First-principles data

Crystal, Symmetry, Theory, Maximum zone-centre phonon frequency ω_max of the modelled cell [1/cm], Mixing energy relative to In2GaN3 and In2AlN3 in the Pm structure [meV atom⁻¹]
In4AlGaN6, Pm, HSE06, 692.2, 0.888